DFT results

Q: What does DFT (r2SCAN) give for a Zn atom (neighbours O at 1.88, 1.99 and 2.00 Å; H at 1.68 Å; nearest metal Zn at 2.80 Å; 1.68 Å from the defect) at an O vacancy with two H 4.3 Å away (charge 0; as two H on metals; the missing O was bonded to 4 In; the metals nearest to the vacant site are In at 2.2 Å, In at 2.7 Å, In at 2.7 Å, In at 2.9 Å and Zn at 3.0 Å) in amorphous InZnO_x (In/Zn = 1/2) (remark: not checked against measurements; a learned potential made the glass; includes a lasting rearrangement of the glass; with the core hole its sign may differ)?
A: The initial-state zinc 1s core-electron binding energy minus its mean value in the film without defects is 0.30 eV and the initial-state ΔBE(Zn 1s) vs. the same atom without the defect is 0.00 eV.

Q: What does PBEsol ΔSCF on r2SCAN+rVV10 geometries give for an F atom (in F5W; bonded to W; F-W 1.90 Å; one of 4 alike) of the adsorbed product of the step WF6 → WF5* + F* on bare, unpassivated (110) InAs (adsorbed at an areal density of 0.64/nm²) (remark: not checked against measurements; the product may have lower forms; less sure, as electrons probably drifted into a level that the hole pulls down)?
A: The F 1s core-electron binding energy shift (ΔCEBE) relative to F bound to W in an isolated WF6 molecule is -3.45 eV.

Q: What does r2SCAN on HSE06 geometries give for the P-H pair (P_Si–H_i) in zircon-type ZrSiO4 (charge -1, spin 1/2, about C1 symmetry, nucleus: O with 1 Si at 1.61 Å and 2 Zr at 2.19 to 2.23 Å, 2.23 Å from the atom with the most spin) (remark: this charge is never the stable one; the sign means little, as η is near 1)?
A: The nuclear quadrupole coupling constant of ¹⁷O is -2.57 MHz.

Task: estimate the r2SCAN+rVV10 result for a cluster of 4 zinc atoms on a (0001)-oriented 4H-SiC substrate passivated with one H per uppermost Si atom (putative global minimum, unreacted with the surface) (remark: this method missed its lab check; a larger cell may hold a lower, longer shape).
Answer: per-atom dissociation energy of the supported cluster into isolated adatoms 0.35 eV, single-atom removal energy, referenced to an isolated adatom on the surface 0.76 eV, excess energy per atom relative to the bulk metal 1.25 eV, Eb/n relative to isolated gas-phase atoms (positive = bound) 0.44 eV and fragmentation energy, N → 2 + 2 atoms, both fragments adsorbed 1.12 eV

Task: estimate the LAK on r2SCAN geometries result for an O atom (bonded to 2 In and 1 Zn; 2.73 Å from the defect) at an O vacancy holding one H (charge +1; as H on metal; the missing O was bonded to 2 Ga and 1 Zn; nearest metals Ga at 1.8 Å, Zn at 1.9 Å, Ga at 2.8 Å, Ga at 3.2 Å and In at 3.5 Å) in amorphous mixed oxide of indium, gallium and zinc in the atomic proportions 10:1:1 (remark: such values missed their lab check; a learned potential made the glass).
Answer: ¹⁷O NMR quadrupolar coupling parameter C_Q 2.73 MHz

Q: What does HSE06 on r2SCAN geometries give for an O atom (bonded to 2 In and 1 Ga; 3.79 Å from the defect) at an O vacancy holding two H (charge +2; as one H on metal and a hydroxyl; the missing O was bonded to 1 Ga and 2 Zn; nearest metals Ga at 1.9 Å, Zn at 2.0 Å, Zn at 2.5 Å, Ga at 3.3 Å and Zn at 3.4 Å) in amorphous mixed oxide of indium, gallium and zinc in the atomic proportions 1:1:2 (remark: such values missed their lab check; a learned potential made the glass)?
A: The ¹⁷O NMR quadrupolar coupling parameter C_Q is 5.48 MHz.

Task: estimate the DFT (r2SCAN) result for beryllium interstitial at an a-type edge dislocation threading along [0001] in AlN [P63mc] (Burgers vector 1/3⟨11-20⟩, line along [0001], glide plane (1-100), core structure: 4 ring, one defect per 10.0 Å of line) (remark: this method missed its lab check in Si; the clean core has a lower form, which was corrected for).
Answer: dislocation binding energy for a Fermi level 0.56 eV above the valence band maximum, positive if attractive 2.56 eV and dislocation binding energy for a Fermi level 3.09 eV above the valence band maximum, positive if attractive 6.23 eV

Q: What does ωB97M-V//ωB97X-D3(BJ) give for the gas-phase dissociation Mg(NEtMe)2 → Mg(NEtMe) + NEtMe (remark: not checked against measurements)?
A: The bond dissociation energy (BDE) at 0 K is 3.05 eV.

Q: What does LAK on r2SCAN geometries give for α-Ga2O3 (R-3c) with a 4.17% Cl fraction on the O sublattice (2.6×10²¹ cm⁻³) (neutral dopants arranged periodically, fixed undoped r2SCAN cell, without spin-orbit interaction) (remark: not checked against measurements)?
A: The M_rms·V_cell for dopant scattering of electrons (q = 0.86 Å⁻¹, states 1.91 eV from Ec) is 5 eV Å³.

Task: estimate the r2SCAN+rVV10 result for the band of the rock of CH3 bonded to C (mixed with the C-O stretch of O bonded to C and Hf; the 2nd highest in wavenumber of 5 such; 2 modes per cell) at the reacting site after the step O-H* + Hf(OiPr)4 → O-Hf(OiPr)3* + iPrOH on Q³ α-cristobalite SiO2(101) surface (4.9 SiOH nm⁻²) (simulation cell of 1.6 nm²) (remark: the product may have lower forms).
Answer: proportion of the band due to the named motion 62 %

Q: What does HISS give for interstitial C near the interface of amorphous Al2O3 on amorphous InGaZn4O7 (0.1 Å into the amorphous Al2O3 from interface 2, bonded to 2 O + 1 Zn at charge +3, bonded to 1 Ga + 1 O + 1 Zn at charge 0) (remark: one site in one model; includes a wider rearrangement of the stack; the defect moves or rebonds away from this site; the same calculation in HSE06 missed its lab check)?
A: The disproportionation energy U_eff for 2 D^q → D^(q+1) + D^(q−1), q = +2 is 4.50 eV and the disproportionation energy U_eff for 2 D^q → D^(q+1) + D^(q−1), q = +1 is -2.00 eV.

Task: estimate the rev-vdW-DF2 result for an ordered monolayer of the phosphonic acid C18H39O3P (R-PO(OH)2 → RPO3H* + H*, R = octadecyl, H* on a surface anion) on pristine (10-10) face of GaN (surface density 3.04 molecules per nm², 1 in each cell) (remark: protons moved, so the layer isn't quite the equation's product).
Answer: no. of gauche bonds in tails 0 per cell, number of adsorbate–surface bonds averaged over the molecules 2 per molecule and average O–Ga bond length (molecule–surface) 1.85 angstrom

Task: estimate the optB88-vdW//rev-vdW-DF2 result for the decomposition of chemisorbed or physisorbed C2H4 to surface-bound CH2CH and H on Al/Ru-terminated RuAl(110) (remark: not checked against measurements).
Answer: ΔEr (each adsorbed species calculated separately) -0.14 eV

Task: estimate the LAK ΔSCF on r2SCAN geometries result for a Zn atom (neighbours O at 1.92, 1.96 and 1.99 Å; H at 1.65 Å; nearest metal Zn at 2.59 Å; 1.65 Å from the defect) at interstitial H (charge -1; as H on metal; nearest metals Zn at 1.6 Å, Zn at 1.7 Å, Ga at 2.5 Å, Zn at 2.5 Å and Ga at 3.0 Å) in amorphous mixed oxide of indium, gallium and zinc in the atomic proportions 2:1:3 (remark: not checked against measurements; a learned potential made the glass; usually not the lowest form at this charge; without the cell's charged background, about 0.2 eV higher per unit of positive charge).
Answer: ΔBE(Zn 2p) relative to the Zn mean in the defect-free film 0.20 eV

Task: estimate the optB88-vdW//rev-vdW-DF2 result for surface reaction CH3N(CH)CH3* → N(CH3)2* + CH* over Al-terminated D0_23-ZrAl3(110) (remark: not checked against measurements).
Answer: ΔEr (each adsorbed species calculated separately) -1.43 eV

Q: What does DFT (r2SCAN) give for Cd migration by the vacancy mechanism in NiSi2 [Fm-3m] (on Si's site, paired with a vacancy of Si)?
A: The net Bader charge of the Cd atom in the transition state is 0.30 e, the μ(Cd) at the transition state is 0 μB, the saddle-point relaxation volume is 0.4 Å3, the minimum Cd-Ni distance at the transition state is 2.48 angstrom and the minimum Cd-Si distance at the transition state is 2.69 angstrom.

Task: estimate the ωB97M-V/SMD//B3LYP-D4 result for the second transition state in the aqueous cleavage of the B-O bond of BF2-OSi(OH)3 (a cluster model of borosilicate glass) by HF with HCl (3 further explicit waters, etchant at 1 mol/L, its parts already together, associative path; at this point: H transfer).
Answer: WBI of the B–O bond to the leaving group 0.62, charge of the central B in Knizia's intrinsic atomic orbital scheme 1.09 e and IAO partial charge of the leaving oxygen atom -0.81 e

Q: What does LAK on r2SCAN geometries give for an In atom (bonded to 4 O at 2.00 to 2.17 Å) in amorphous In-Ga-Zn oxide (In:Ga:Zn = 3:2:1) (defect-free, quenched sample 8) (remark: such values missed their lab check, which had only other elements; a learned potential made the glass)?
A: The ¹¹⁵In quadrupolar coupling constant C_Q is -432 MHz.

Q: What does r2SCAN-D4/SMD//B3LYP-D4 give for wet-chemical oxidation of the Si-Si bond in the silicon model cluster Si(OH)3-Si(OH)3 by aqueous H2O2 (explicit solvation by 3 extra waters, 1 molar etchant, oxidation in more than one elementary step) (remark: this method missed its lab check; in ωB97M-V/SMD it lies below a neighboring minimum, so is no barrier from that side)?
A: The relative Gibbs energy of TS1 (Si-O bond forming and H transfer, 25 °C, separated reactants taken as zero) is 54.7 kJ mol⁻¹.

Q: What does r2SCAN ΔSCF give for the N-Ti pair (N_O–Ti_Hf) in monoclinic HfO2 [P21/c] (charge -1, on the O site with 4 Hf at 2.14 to 2.25 Å, atom: Hf with 6 O at 2.04 to 2.25 Å and 1 N at 2.16 Å, 2.2 Å from the defect) (remark: such values missed their lab check, which had only other elements; the frozen core may make Hf's shifts 10 to 20% too large)?
A: The Hf 4f BE shift vs. pristine crystal is -0.59 eV, the initial-state contribution to the Hf 4f core-level shift relative to the perfect crystal is -0.46 eV and the final-state relaxation contribution to the Hf 4f BE shift from the perfect-lattice value is -0.13 eV.

Q: What does HSE06 on r2SCAN geometries give for an H atom (neighbours Ga at 1.62 Å (which has 3 O), In at 2.08 Å (5 O); nearest O at 2.61 and 2.65 Å) at an O vacancy with one H 3.4 Å away (charge -1; as H on metal; the missing O was bonded to 2 In, 1 Ga and 1 Zn; the metals nearest to the vacant site are In at 1.5 Å, In at 1.8 Å, In at 2.6 Å, In at 2.8 Å and Ga at 3.4 Å) in amorphous mixed oxide of indium, gallium and zinc in the atomic proportions 2:3:1 (remark: such values missed their lab check, which had only other elements; a learned potential made the glass; metals trap two of the electrons, and in HSE06 such forms are almost never as stable as charge +1)?
A: The C_Q (e²qQ/h) of ²H is 0.080 MHz and the quadrupolar asymmetry parameter ηQ is 0.10.

Q: What does LAK on r2SCAN geometries give for an O atom (bonded to 1 Ga and 2 Zn; 2.94 Å from the defect) at an O vacancy (charge 0; the missing O was bonded to 2 Ga and 1 Zn; nearest metals Ga at 1.0 Å, Ga at 2.0 Å, Zn at 2.4 Å, Zn at 3.1 Å and Zn at 3.6 Å) in amorphous mixed oxide of indium, gallium and zinc in the atomic proportions 1:3:6 (remark: such values missed their lab check; a learned potential made the glass)?
A: The ¹⁷O NMR quadrupolar coupling parameter C_Q is 4.38 MHz.

Task: estimate the rev-vdW-DF2//r2SCAN+rVV10 result for the etch reaction PdCl2(s) + 2 CH3CN(g) → PdCl2(CH3CN)2(g) of PdCl2 bulk [Pnnm] (remark: only r2SCAN+rVV10 has a lab check's verdict).
Answer: overall energy of reaction per atom etched -0.03 eV

Task: estimate the ωB97M-V/SMD//B3LYP-D4 result for H3PO4-mediated aqueous cleavage of the Hf-O bond, doped/mixed HfO2 cluster model Hf(OH)3-OY(OH)2(H2O) (3 additional explicit waters, etchant concentration 1 mol/L, via initial coordination of the entering group to the metal) (remark: this method missed its lab check; the metal has fewer neighbors than in many solids, so may react far more easily than its film; the metal may hold too few waters; ωB97M-V's barriers on metals are below measured ones; forms with a further bridge, which can be much lower, were left out).
Answer: gas-phase electronic energy term in the Gibbs free energy barrier ΔG‡ at 25 °C 26.1 kJ mol⁻¹, continuum solvation contribution to ΔG‡ at 25 °C 18.6 kJ mol⁻¹, ZPE contribution to ΔG‡ at 25 °C 0.7 kJ mol⁻¹, thermal contribution to the activation enthalpy (excluding zero-point energy) at 25 °C -2.8 kJ mol⁻¹ and entropic barrier −TΔS‡ at 25 °C 6.0 kJ mol⁻¹